DFT results

compound & method & remark & result \\
\hline
amorphous InGaZnO4 of low density (5.53 g/cm³) & r2SCAN & a learned potential made the glass & fraction of 4-fold coordinated In atoms 4 %; fraction of 5-fold coordinated In atoms 52 %; fraction of 6-fold coordinated In atoms 44 % \\
a-In-Zn-O with an In:Zn atomic ratio of 1:5 & r2SCAN & a learned potential made the glass & fraction of 4-fold coordinated In atoms 4 %; fraction of 5-fold coordinated In atoms 56 %; fraction of 6-fold coordinated In atoms 40 % \\
amorphous In-Ga-Zn oxide (In:Ga:Zn = 2:2:1) & r2SCAN & a learned potential made the glass & fraction of 4-fold coordinated In atoms 4 %; fraction of 5-fold coordinated In atoms 44 %; fraction of 6-fold coordinated In atoms 51 %; fraction of 7-fold coordinated In atoms 0 % \\